{"compound": "Ca2Pt3ZnSn4", "space_group": "P-4m2", "method": "r²SCAN", "mass density [g/cm3]": 8.96}
{"compound": "diantimony tetroxide", "space_group": "Pnna, No. 52", "method": "r²SCAN", "mass density [g/cm3]": 6.46, "expt.": "SbO2 (cervantite, Pna21): density 6.64 g/cm³"}